r²SCAN-D4//ωB97X-D3(BJ) predicts that the gas-phase ion-pair formation e⁻ + Co(MeCp)(CO) → Co(CO)⁺ + MeCp⁻ + e⁻ (remark: not checked against measurements) has a 0 K thermochemical threshold energy of 9.56 eV.
ωB97M-V/SMD//B3LYP-D4 with 12 explicit outer waters and a learned potential's vibrations gives the aqueous conversion of [CeF3(OH)(H2O)2]⁻ (trigonal prismatic, doublet) to [CeF3(OH)(H2O)3]⁻ (capped octahedral, doublet) (balanced by liquid water) (remark: not checked against measurements; unsure by about 10 kJ/mol) a standard free energy change ΔG° at 25 °C of 1.0 kJ mol⁻¹.
DFT-PBEsol gives alumina in R-3c (corundum lattice, sheared along [-1100] on the (0001) plane, remaining stresses kept at zero) (remark: the same calculation in r2SCAN missed its lab check; in r2SCAN an instability sets in before the peak) an ideal shear strength (ISS) taken as the first peak in true stress of 22.9 GPa.
DD-PBE0 on HSE06 geometries predicts that Al on Si's site next to C on Si's site in beta-Si3N4 in P63/m (charge 0, spin 1/2, about C1 symmetry, nucleus: Si with 4 N at 1.72 to 1.74 Å, 1.72 Å from the atom with the most spin, the higher in isotropic coupling's size of 2 such) has a N↑ − N↓ in the atom's Voronoi cell of 0.008 electrons.
B2GP-PLYP-D3(BJ)//ωB97X-D3(BJ) predicts that the vapor-phase elimination of atomic H from ZnHCl to give ZnCl (remark: not checked against measurements) has a dissociation energy at 0 K of 3.28 eV.
transition-state theory on rev-vdW-DF2//r²SCAN+rVV10 gives the reaction Ru(tmm)(CO)3 → Ru(tmm)(CO)2* + CO* (Ru(tmm)(CO)3 = tricarbonyl(trimethylenemethane)ruthenium) at a full inhibitor layer of benzenethiol (bound by PhSH → C6H5S* + ½ H2; 2.8 per nm²), less one molecule per cell, on clean TiN(100) surface (10 Pa gas pressure, 1.78 nm² cell) (remark: not checked against measurements; a spectator ligand has slipped on or left its metal; an unconfirmed saddle; its electronic state is in doubt; with estimated vibrations) an Arrhenius activation energy Ea with the adsorbed state as initial state, T = 250 °C of 1.49 eV, a lg(k/s⁻¹) for the reaction starting from the adsorbed state, 250 °C of -1.3 and a log10(forward TOF / s⁻¹) at 250 °C, without the back reaction of -8.0.
DFT-PBEsol predicts that 5-atom Ru nucleus on a Ti(0001) substrate (most stable isomer lying flat on the surface) (remark: the program warned about an electronic state; the slab's magnetism may be an artefact) has a shortest intracluster Ru–Ru distance of 2.73 Å, a min. distance to a surface titanium atom of 2.25 Å, a cluster net spin magnetic moment from Hirshfeld analysis of 0.0 Bohr magnetons and an E_adh (vs. isolated cluster at its as-adsorbed geometry, positive if bound) of 30.89 eV.
DFT-r2SCAN gives a Si-for-As substitution in zinc-blende gallium arsenide in F-43m (charge -1, Td symmetry, atom: the defect's Si, with 4 Ga as neighbours) a single-atom spring constant k_max along the stiffest direction with all other atoms clamped of 13.0 eV/Å², a middle eigenvalue of the on-site force-constant matrix with all other atoms held fixed of 13.0 eV/Å² and an on-site force constant along the softest direction (all other atoms fixed) of 13.0 eV/Å².